First-principles data

- Cu1 V9(010) surface (space group Cmmm), 4.0 Å thick: PBEsol surface energy per unit area 2.56 J/m2